Compound  Space group  System  Method  Remark  Result
Y2O3 glass  -  reaction Y-O + H2 → Y-H + H-O of one molecule with one Y-O bond, mean over 2 typical bonds  rev-vdW-DF2 on r2SCAN+rVV10 geometries  the same calculation in r2SCAN+rVV10 missed its lab check on reaction energies; a learned potential made the glass; the search is unsure in glasses with a metal; many such bonds gave no path; at some sites the attacked bond doesn't fully break  E(product) − E(empty glass) − E(free molecule) 1.02 eV
anatase (titanium(IV) oxide)  -  aluminum atom occupying a titanium lattice site (Al_{Ti}), net spin 2 μB at charge +1 and 1 μB at charge 0  DD-r2SCAN  the same atoms are lower as another defect; the host also self-traps holes; such values missed their lab check  vertical optical ionization energy, hole to the valence band, initial charge state +1 2.24 eV
AlH3Cl* → AlH2Cl* + H* on the Al-terminated D0₂₃ ZrAl3(110) surface  -  -  harmonic transition-state theory on rev-vdW-DF2  this method missed its lab check on barriers  log10 of the forward rate constant in s⁻¹ at 200 °C 13.0; log10 of the forward rate constant in s⁻¹ at 300 °C 13.1; log10 of the forward rate constant in s⁻¹ at 400 °C 13.1; log10 of the reverse reaction rate per site in s⁻¹ at unit coverages and 300 °C 9.9
sequential thermal exposure of Ni/Si-terminated NiSi(010) (axes b < a < c) to Ni(allyl)Cp and then SiH4 for NiSi ALD  -  doses: 10 Pa for 2 s then 100 Pa for 10 s, with 5 s purges  a mean-field microkinetic model on rev-vdW-DF2 (worse than guessing on published processes)  this model missed its lab check; growth from the precursor alone may be false; the precursor already loosens a ligand as it lands; the model has no sink for the precursor's carbon, so any that stays limits growth; saturation is unsure, as dense layers rebuild the surface; by-products leave only because the model's crowding weakens their binding; self-limited growth, off the film's composition, with solid SiC favoured; not yet steady  net Ni loading per cycle at T = 100 °C 2.0 atoms/nm²; net Si loading per cycle at T = 100 °C 4.1 atoms/nm²
gaseous Ni(N(CH3)2)Cl  -  -  PW6B95-D3(BJ)//ωB97X-D3(BJ)  the singlet is spin-contaminated, so the true gap may be twice this  spin-state splitting (singlet minus triplet) 32.3 kJ mol⁻¹
amorphous SiOCN (hydrogen content 11 at.%, cell composition Si40O40N18C10H14)  -  reaction Si-C + CH3OH → Si-OCH3 + H-C of one molecule with one Si-C bond, at one 1.88 Å bond picked as typical, with the attacked Si bonded to 2 O, 1 N and 1 C, and the leaving C to 2 H and 2 Si at angles of 106°, 106° and 129° to the bond  PBE0-D3(BJ) on r2SCAN+rVV10 geometries  not checked against measurements; the glass is a bond-switching model  ΔE(free molecule + empty glass → pre-reaction complex) 0.06 eV
aqueous-phase [Zr(C4H2O4)(OH)2(H2O)2]  -  distorted octahedral, singlet, ligand bound by 2 carboxyl O; ligand, in any protonation state: maleate  ωB97M-V/SMD//B3LYP-D4 with no outer waters  -  highest occupied orbital eigenvalue ε_H -10.109 eV; LUMO energy (may be a diffuse state) 0.301 eV; continuum-model energy of solvation -187.7 kJ mol⁻¹; molecular electric dipole moment 14.56 D
Zn0.67Mg0.33O, layered hexagonal, buckling suppressed by constraint, Sr dopant on 4.17% of cation sites  -  stress-free, one quasi-random Zn30Mg16Sr2O48 cell  r2SCAN+rVV10  -  effective coordination number of O 4.5; average bond length l_av of O 2.042 Å
(0001) surface of α-Al2O3, hydroxylated with 15.3 bridging OH per nm²  -  reaction O-Si(OEt)3* + H2O → O-Si(OH)(OEt)2* + EtOH (co-reactant's ligand exchange; following O-H* + Si(OEt)4 → O-Si(OEt)3* + EtOH; the grafted Si is bonded to one O of the surface), 1.37 nm² cell  transition-state theory on rev-vdW-DF2//r2SCAN+rVV10  r2SCAN+rVV10 missed its lab check on barriers  base-10 log of the elementary-step rate constant, in s⁻¹, from the adsorbed initial state at 300 °C -2.3; base-10 log of the elementary-step rate constant, in s⁻¹, from the adsorbed initial state at 400 °C -0.4
diamond-cubic Ge  Fd-3m  In on Ge's site next to Si on Ge's site, at the measured lattice, charge -1, C3v symmetry, local vibrational mode: the highest of 2, 2-fold degenerate  r2SCAN meta-GGA  -  wave number within the harmonic approximation 389 cm-1; harmonic mode frequency ω (64-site supercell, Brillouin zone sampled at one point) 399 cm-1; harmonic LVM frequency ω with ³⁰Si instead of ²⁸Si as the defect Si atom 379 cm-1
amorphous SiO2 with 4.1 OH per nm²  -  Mo atom (in Cl3Mo; bonded to 3 Cl, and to 2 O of the surface) of the adsorbed product of the step O-H* + O-MoCl4* → (O)2MoCl3* + HCl (earlier: MoCl5 binds at O-H and loses Cl as HCl), coverage 0.69 per nm²  r2SCAN on r2SCAN+rVV10 geometries  one small patch, and a learned potential made the glass; the surface is metastable, as it has a lower form; the product may have lower forms; less sure, as electrons probably drifted into a level that the hole pulls down  Bader charge on core-ionised Mo, counting the hole's positive charge 2.03 e; local spin magnetic moment on Mo in the core-hole state 0.71 μ_B; change in adsorbate Bader electron population from the ground state to the core-hole state (overestimates electron transfer) 0.56
amorphous HfO2 on amorphous Al2O3  -  Al atom (bonded to 5 O at 1.81 to 2.00 Å; 2.7 Å from the defect's centre; 0.2 Å into the amorphous Al2O3 from the interface) at an O vacancy (charge +2; 0.5 Å into the amorphous HfO2 from the interface) in a stack  HSE06 ΔSCF  atoms' shifts narrowly missed their lab check; one small model of the interface; includes a wider rearrangement of the stack; atoms move off their sites; the frozen core made Al's shifts 12% off in test molecules  Al 2p BE shift vs. the same atom without the defect 0.20 eV
a-In-Zn-O (cation ratio In:Zn = 1:3)  -  O atom (bonded to 4 Zn; 2.96 Å from the defect) at an O vacancy with one H 3.4 Å away (charge -1; as H on metal; the missing O was bonded to 4 Zn; the metals nearest to the vacant site are In at 1.8 Å, Zn at 1.9 Å, Zn at 1.9 Å, Zn at 2.7 Å and Zn at 3.1 Å)  r2SCAN meta-GGA  such values missed their lab check; a learned potential made the glass; it may ionize in a larger cell; metals trap two of the electrons, and in HSE06 such forms are almost never as stable as charge +1  C_Q(¹⁷O) 1.83 MHz; EFG asymmetry parameter η 0.67
the reaction HCOOH* → COOH* + H* on Ru(0001) precovered with 5.9 CH3 per nm²  -  1.02 nm² cell  optB88-vdW//rev-vdW-DF2  the same calculation in rev-vdW-DF2 missed its lab check on clean surfaces' barriers; any barrier to entering the layer is left out  transition-state energy relative to the gas-phase reactant -0.39 eV
the reaction hfac* → CF3C(O)CC(CF3)O* + H* on Al/Cu-terminated η2-CuAl(001) (axes b < c < a)  -  hfac: hexafluoroacetylacetonate  harmonic transition-state theory on rev-vdW-DF2  this method missed its lab check on barriers; a much lower path may exist  log10 of the forward rate constant in s⁻¹ at 200 °C -3.5; log10 of the forward rate constant in s⁻¹ at 300 °C -0.4; log10 of the forward rate constant in s⁻¹ at 400 °C 1.7; log10 of the reverse reaction rate per site in s⁻¹ at unit coverages and 300 °C 4.0
Ni(CO)4 adsorbed on Al-terminated NiAl(100)  -  -  detailed balance with unit sticking on optB88-vdW//rev-vdW-DF2  the same calculation in rev-vdW-DF2 missed its lab check on binding energies; some starts fell apart, so it may be short-lived  log10 of the desorption rate constant in s⁻¹ at 200 °C -4.6; log10 of the desorption rate constant in s⁻¹ at 300 °C -0.5; log10 of the desorption rate constant in s⁻¹ at 400 °C 2.3
bare In0.5Ga0.5As(110)  -  As atom (bonded to 3 H, and to Ga of the surface) of intact adsorbed AsH3, coverage 0.69 per nm²  r2SCAN ΔSCF on r2SCAN+rVV10 geometries  its lab check passed, but had no case like this; the alloy is an ordered stand-in  E_B(As 3d5/2) − E_B(substrate As 3d5/2) 2.53 eV; initial-state component of the As 3d5/2 binding energy shift with respect to the substrate line 1.27 eV; screening component of the substrate-referenced arsenic 3d5/2 binding-energy shift 1.26 eV
beta-gallium sesquioxide  C2/m  carbon–tin complex (C_{O}–Sn_{Ga}), charge +1, on the O site with 3 Ga at 1.84 to 1.94 Å and the Ga site with 6 O at 1.94 to 2.07 Å  r2SCAN meta-GGA  such values missed their lab check, which had only other elements  initial-state Ga 2p BE shift vs. the perfect crystal (avg. of 2 atoms, 2.5 Å from defect center) 0.11 eV; initial-state Ga 2p BE shift vs. the perfect crystal (avg. of 2 atoms, 3.0 Å from defect center) 0.89 eV; defect-induced change in the 2p binding energy of one gallium atom 3.3 Å from the center of the defect (initial-state model, relative to the perfect crystal) 0.34 eV; defect-induced change in the 2p binding energy of one gallium atom 4.0 Å from the center of the defect (initial-state model, relative to the perfect crystal) 0.60 eV
pre-reaction complex of the gas-phase ligand exchange HfH3I + BH3 → HfH4 + BH2I  -  singlet  ωB97M-V//ωB97X-D3(BJ)  not checked against measurements  enthalpy relative to the separated reactants at 298 K -237.5 kJ mol⁻¹
V_S+H near the h-BN/1L-MoS2 interface  -  1.5 Å into the monolayer MoS2 from interface 1  HSE06+D3(BJ)  one site in one model; this method missed its lab check  isotropic Mo-95 hyperfine coupling constant of the atom with the largest spin density, charge state 0 47.1 MHz
tetragonal (P4mm) PbTiO3(001) sandwiched between short-circuited Rh(001) electrodes  -  16 cation planes thick, ending in TiO2 below and PbO above, fcc Rh strained to fit the film, abrupt single-domain model, polarized toward the top interface  r2SCAN+rVV10  not checked against measurements  out-of-plane electric field in the film (negative when opposite to the polarization) 0.0 MV/cm
gas-phase proton-transfer reaction WF6 + CH3CH2OH → W(CH3CH2O)F5 + HF  -  -  transition-state theory with Eckart tunneling on PBE0-D3(BJ)//ωB97X-D3(BJ)  the same calculation in ωB97M-V missed its lab check on rates  log10 of the high-pressure-limit rate constant (cm³ molecule⁻¹ s⁻¹) at 100 °C -21.8; log10 of the high-pressure-limit rate constant (cm³ molecule⁻¹ s⁻¹) at 200 °C -20.3; log10 of the high-pressure-limit rate constant (cm³ molecule⁻¹ s⁻¹) at 300 °C -19.3; log10 of the high-pressure-limit rate constant (cm³ molecule⁻¹ s⁻¹) at 400 °C -18.6
free-standing (010) slab of polar orthorhombic (Pca21) Hf0.5Zr0.5O2 with 6 cation layers  -  polar axis c, Hf and Zr in alternate planes, 2×1 cell, bare, doped with 2 N for O and 1 O vacancy per 53 Å² cell, dopants in the middle layers  LDA on r2SCAN+rVV10 geometries  not checked against measurements; the doped film is only metastable; includes a rearrangement of a face  solution energy with NH3 consumed and H2O released 2.742 eV per N; absolute change on doping in the vacuum-level difference between the two faces 0.00 eV
gaseous PH(NHMe)2  -  name: bis(methylamino)phosphine  binary-encounter-Bethe (BEB) theory on G0W0 levels//ωB97X-D3(BJ)  this method missed its lab check  total electron ionization (EI) cross-section maximum 15.6 Å²